Computed values

According to DFT-r2SCAN, an O atom (bonded to 2 Ga and 1 Zn; 3.29 Å from the defect) at interstitial H (charge -1; as a hydroxyl; nearest metals Zn at 2.3 Å, Zn at 2.4 Å, Ga at 3.0 Å, In at 3.0 Å and Zn at 3.0 Å) in amorphous InGaZnO4 of low density (5.53 g/cm³) (remark: not checked against measurements; a learned potential made the glass; metals trap two of the electrons, and in HSE06 such forms are almost never as stable as charge +1; includes a lasting rearrangement of the glass; without the cell's charged background, about 0.2 eV higher per unit of positive charge; with the core hole its sign may differ) has an initial-state O 1s binding-energy shift (relative to its element's mean in the defect-free film) of 0.18 eV and an initial-state O 1s binding-energy shift (relative to the same atom without the defect) of -0.13 eV.